Within PBE0-D3(BJ), the gas-phase reaction Ru(thd)2(CO)2 → Ru(thd)(CO)2 + thd (thd: 2,2,6,6-tetramethyl-3,5-heptanedionato) is found to have a shortest Ru-O distance to the leaving ligand in the reactant of 2.039 Å, a longest Ru-O distance to the leaving ligand in the reactant of 2.049 Å, a total Wiberg-Mayer bond order to the leaving ligand of 0.73, a Bader charge on the leaving ligand in the reactant of -0.59 e and an electronic dissociation energy to unrelaxed fragments of 477 kJ/mol. Within PBE0-D3(BJ), the gas-phase reaction Ru(thd)3 → Ru(thd)2 + thd (thd: 2,2,6,6-tetramethyl-3,5-heptanedionato) is found to have a shortest Ru-O distance to the leaving ligand in the reactant of 1.986 Å, a longest Ru-O distance to the leaving ligand in the reactant of 2.009 Å, a total Wiberg-Mayer bond order to the leaving ligand of 0.90, a Bader charge on the leaving ligand in the reactant of -0.57 e and an electronic dissociation energy to unrelaxed fragments of 506 kJ/mol. Within PBE0-D3(BJ), the gas-phase reaction Ru(acac)2(CO)2 → Ru(acac)(CO)2 + acac (acac: acetylacetonato) is found to have a shortest Ru-O distance to the leaving ligand in the reactant of 2.045 Å, a longest Ru-O distance to the leaving ligand in the reactant of 2.058 Å, a total Wiberg-Mayer bond order to the leaving ligand of 0.73, a Bader charge on the leaving ligand in the reactant of -0.59 e and an electronic dissociation energy to unrelaxed fragments of 468 kJ/mol.